Crystal & Space group & System & Method & Computed E_g [eV] \\
\hline
LaYO3 & R-3 & -1.5% biaxial strain in the (11-20) plane & HSE06 & 5.48 \\